At the r2SCAN+U+rVV10 level, MnCl2·H2O (Pnma, orthorhombic) (remark: has imaginary modes; without LO-TO splitting) shows a highest phonon wavenumber at q = 0 (without LO–TO splitting) of 3663 cm-1.
At the DFT (r2SCAN) level, ordered CdSiAs1.5P0.5 (C2, monoclinic) (remark: without LO-TO splitting) shows a highest phonon wavenumber at q = 0 (without LO–TO splitting) of 452 cm-1.